Calculated properties

Q: What does HSE06 ΔSCF on r2SCAN+rVV10 geometries give for a surface Hf atom (bonded to 6 O, and to F of the adsorbate; 0.9 Å below the adsorbate-free surface's top heavy atom; one of 3 alike) beside reacted SF4 (split into F3S (on Hf and O) and F (on Hf)) on bare monoclinic HfO2(-111) (coverage 0.76 per nm²) (remark: its lab check passed, but had no case like this; other products may be lower; less sure for a transition metal in a compound)?
A: The Hf 4f7/2 relative binding energy (substrate line set to zero) is 0.14 eV.